Calculations on AuCoS2 [P63/mmc] with SevenNet-l3i5 (machine-learned potential) yield a formation energy of -0.36 eV/atom.